DFT results

compound  space group  method  enthalpy of formation [eV/atom]  lab value
Cu2MgSiSe4  I-42m  r2SCAN  -0.64  -
NiCoLa2Se6  R-3  r2SCAN+rVV10  -1.20  -
Rh4ScMg  F-43m  PBEsol  -0.48  -
Bi3Ca4Au4Sb  P-43m  HSE06  -0.80  -
Al2ZnW  I-4m2  r2SCAN+rVV10  -0.12  -
KBr3  P-1  PBEsol  -1.07  -
SrMoO4 (strontium molybdate)  Cmcm  LDA  -2.84  SrMoO4 (I41/a): formation enthalpy = -370 kcal/mol (298 K)
Sc2AlGaN4  C2/m  r2SCAN  -1.44  -
TiPdAu  I4mm  MS0  -0.76  -
VAg4  C2/m  r2SCAN  0.18  -
ordered Cs0.5Rb0.5CaSb  P4mm  PBEsol  -0.83  -
NaAg2InCl6  R3  WC  -1.17  -